Task: estimate the rev-vdW-DF2 result for scission of surface-bound MoO(OH)Br2 into surface-bound MoOBr2 and OH on Mo(110) (remark: further bonds break past the saddle).
Answer: Mo-O bond length in the transition state (breaking bond) 2.73 Å, imaginary frequency of the transition state (magnitude, rigid slab) 289 cm^-1, total net Bader charge of the adsorbed species in the TS geometry -2.04 e and ZPE difference between transition state and initial state -0.05 eV